Computed values

TiNiGe$_{2}$ in P4/nmm, no. 129, (100) surface, 5.5 Å thick layer
functional: MACE-MPA-0 (machine-learned potential)
surface formation energy: 1.5 J/m2

HfNiSi in R-3m
functional: MACE-MPA-0 (machine-learned potential)
remark: doubtful: the cell is unstable against strain in DFT
elastic constant C$_{11}$: 230.2 GPa
elastic constant C$_{12}$: 101.3 GPa
elastic constant C$_{13}$: 115.8 GPa
elastic constant C$_{33}$: 187.2 GPa
elastic constant C$_{44}$: -504.7 GPa

UCo$_{2}$Ge$_{2}$ in I4/mmm, no. 139, substitutional Ni impurity at the Co site (NiCo), 1 out of 10
functional: LDA
density of states within about 0.4 eV of the Fermi energy: 1.816 states/eV per atom
spin polarization near the Fermi level: 50.68 %
total spin magnetic moment of the cell: 13.37 Bohr magnetons
maximum local spin moment: 1.506 Bohr magnetons

ZrWCoSi2 in I-4m2, (100) surface, 5.6 Å film
functional: PBEsol+DMFT
largest persistent d-electron local moment in the paramagnet: 0.283 Bohr magnetons
largest instantaneous d-shell moment m$_{inst}$: 1.457 Bohr magnetons
ratio of the quasiparticle effective mass to the band mass: 1.132

Ta$_{3}$Mo$_{2}$ in P4/mmm, no. 123, neutral O interstitial defect (O$_{\mathrm{i}}$), 40-atom simulation cell, Ta-rich chemical potentials
functional: GGA-PBEsol
ΔE$_{f}$: -2.9 eV

Bi$_{3}$AsS$_{3}$ in P2$_{1}$/m, no. 11, (010) surface, 8.2 Å thick layer
functional: HISS
IP: 5.5 eV

Sc$_{3}$ZnGa$_{3}$Ge$_{2}$ in P$\bar{6}$2m, no. 189, (10$\bar{1}$0) surface, 11.8 Å thick layer
functional: GGA-PBEsol
density of states within about 0.2 eV of the Fermi energy: 0.433 states/eV per atom

Ta$_{2}$Te$_{3}$, substitutional Cl impurity at the Te site (ClTe) (site 2 of 3) in a sheet, 1 out of 18
functional: v2-sregTM
density of states within about 0.4 eV of the Fermi energy: 0.422 states/eV per atom

La$_{3}$Zn$_{2}$Al in P4/mmm, no. 123
functional: GGA-PBEsol
bulk modulus B: 52 GPa

Ti$_{2}$GaN in R3m, no. 160, (11$\bar{2}$0) surface, 8.9 Å thick layer
functional: BEEF-vdW
density of states within about 0.2 eV of the Fermi energy: 0.649 states/eV per atom

Mg$_{2}$MnCl$_{6}$ in C2/m, no. 12
functional: HISS
theoretical energy gap: 5.9 eV

K2RuBr6 in Fm-3m, Cl substituting for Br, 1 in 24
functional: GGA-PBEsol
substitution energy E$_{sub}$: -0.3 eV

Cu2Ga2Te3S in C2
functional: WC
remark: doubtful: it includes the strain energy of another functional's geometry
enthalpy of formation: -0.3 eV atom⁻¹

Yb$_{9}$Si$_{13}$Ge$_{2}$ in P1, no. 1, near configuration
functional: HSEsol
remark: doubtful: it includes the strain energy of another functional's geometry
pairwise interaction energy ΔE$_{int}$ (positive = repulsive): -0.310 eV

Al3GaSb2As2 in Amm2
functional: r²SCAN
electron effective mass m*: 0.13 m0

Ga6Se5S in Cm, sheet, 2 layers
functional: HSE06+D3(BJ)
remark: doubtful
electron affinity χ: 3.6 eV

In2AlN3 in P-3m1, (11-20) surface, 7.9 Å film
functional: r²SCAN
average nearest-neighbor distance ⟨d$_{NN}$⟩: 2.114 Å
distance between the top and bottom atomic planes of the slab: 6.527 Å
minimum distance between any two atoms: 1.906 Å

YbCuBi in P6$_{3}$mc, no. 186, (10$\bar{1}$0) surface, 4.0 Å thick layer
functional: r²SCAN
remark: doubtful
IP: 3.5 eV

CsC$_{2}$N$_{2}$I$_{3}$ in Pmmn, no. 59, substitutional Si impurity at the N site (SiN), 1 out of 8
functional: DD-RSH-CAM
remark: doubtful
theoretical max. energy gap near E$_{F}$: 2.531 eV

Ge$_{9}$Si$_{5}$ in Cm, no. 8
functional: GAM
theoretical max. energy gap near E$_{F}$: 0.790 eV
theoretical HOMO-LUMO energy gap ΔE$_{HL}$: 0.790 eV

Zr4NbGa3 in I4/mcm
functional: r²SCAN
lattice constant a: 10.77 Å
unit-cell parameter c: 5.305 Å
crystal density: 7.194 g/cm^3
average nearest-neighbor distance ⟨d$_{NN}$⟩: 2.777 Å
average distance from Nb to its 6 nearest neighbors: 2.719 Å

Cs$_{4}$Li$_{4}$Se$_{3}$S in Cm, no. 8
functional: WC
remark: doubtful: it includes the strain energy of another functional's geometry
excess enthalpy over a mechanical mixture of Cmcm CsLiSe and Cmcm CsLiS: 1.064 meV/atom

TiV$_{2}$Si$_{6}$ in C222, no. 21, neutral missing vanadium atom (Va$_{\mathrm{V}}$), 36-atom simulation cell
functional: r²SCAN
density of states within about 0.4 eV of the Fermi energy: 0.359 states/eV per atom

Sc$_{4}$InGaN$_{2}$ in P$\bar{6}$m2, no. 187, (11$\bar{2}$0) surface, 4.8 Å thick layer
functional: HSE
theoretical energy gap: 0.0 eV